Calculated properties

We ran r²SCAN on Re5PtB in Cmcm and found that its net magnetization is 0.0 Bohr magnetons per atom.